DFT results

Rb₃PrBi₂Se₆ (C2/m, No. 12) by r2SCAN+rVV10 shifted to the HSE06 gap => refractive index at 589 nm (perpendicular to the ab plane) 2.76, refractive index at 589 nm (along b) 3.13, refractive index at 589 nm (along a) 3.14
MoRh4Pt3 (I4/mmm) by r2SCAN => resistivity times mean free path along worst axis 12.3 ×10⁻¹⁶ Ω m²
BaNi₂Cu (R3̄m, No. 166) by r2SCAN => bulk modulus 73 GPa
InSbSe (Pm, No. 6) by r2SCAN+rVV10 => hole density of states mass 1.2 m_e, effective density of valence states at 300 K 3.5e+19 per cm³, distance to the next valence band 0.67 eV
Tl₄CaCd₃F₁₂ (Im3̄m, No. 229) by r2SCAN => electrons per atom (filled shells, Tl 6s) 1.9, band centre from the valence band top (filled shells, Tl 6s) -2.19 eV, electrons per atom (filled shells, Tl 6p) 0.4, band centre from the valence band top (filled shells, Tl 6p) -2.46 eV, electrons per atom (filled shells, Cd 4d) 9.9, band centre from the valence band top (filled shells, Cd 4d) -5.13 eV
Sc10As3P3 (P-62m) by r2SCAN => elastic constant (C11) 207 GPa, elastic constant (C12) 66.6 GPa, elastic constant (C13) 48.1 GPa, elastic constant (C33) 166 GPa, elastic constant (C44) 63.4 GPa
Ni3In2Se2 (R-3m) by r2SCAN => band centre from the Fermi level (filled shells, Se 4p) -4.48 eV
HfRhAuZn (I4̄m2, No. 119) by r2SCAN => electrons per atom (filled shells, Hf 5d) 3.3, band centre from the Fermi level (filled shells, Hf 5d) -3.44 eV, electrons per atom (filled shells, Rh 4d) 8.5, band centre from the Fermi level (filled shells, Rh 4d) -3.03 eV, electrons per atom (filled shells, Au 5d) 9.5, band centre from the Fermi level (filled shells, Au 5d) -6.17 eV
SnO (I4/m, No. 87) by r2SCAN+rVV10 => distance to the next valence band 0.99 eV
Pb(HF)₂(AsF₆)₂ (P1̄, No. 2) by HSE06 => calculated least direct gap 7.35 eV, calculated band gap with spin-orbit coupling 6.98 eV, calculated least direct gap with spin-orbit coupling 7.01 eV
Cs₂CuAmCl₆ (Fm3̄m, No. 225) by r2SCAN+rVV10 => states at the Fermi level per eV per atom of its element (Cu 3d) 0.96, states at the Fermi level per eV per atom of its element (Am 6d) 0.015, states at the Fermi level per eV per atom of its element (Am 5f) 2.25, states at the Fermi level per eV per atom of its element (Cl 3p) 0.10
Ni₅GaB₂ (Immm, No. 71) by r2SCAN => unscreened plasma energy of free electrons 4.30 eV, least unscreened plasma energy over polarisations 3.47 eV, lowest plasmon 19.83 eV, plasmonic quality −ε1/ε2 at 633 nm 0.39, sunlight absorbed by an opaque piece 38 %, daylight through a 10 nm film 28 %
BaAg₄Al₆ (P6̄m2, No. 187) by r2SCAN => resistivity times mean free path along worst axis 28.0 ×10⁻¹⁶ Ω m²
Y₃Co₂Ga₄ (C2/m, No. 12) by r2SCAN => resistivity times mean free path along worst axis 45.8 ×10⁻¹⁶ Ω m²
EuScAs (I4/mmm, No. 139) by r2SCAN => nearest neighbours (Sc–As) 2.87 Å, nearest neighbours (Eu–As) 3.19 Å
Ba2RuIrGe2 (P-4m2) by r2SCAN+rVV10 => unscreened plasma energy of free electrons 2.67 eV, least unscreened plasma energy over polarisations 2.54 eV, lowest plasmon 11.51 eV, sunlight absorbed by an opaque piece 55 %, daylight through a 10 nm film 41 %, width of hyperbolic range 0.03 eV